tetragonal Rh-Pt-Zn compound Rh₃Pt₅Zn₄ (P4/mmm, No. 123) / r2SCAN (remark: the crystal is unstable) / energy to release solid Zn: 0.97 eV per Zn atom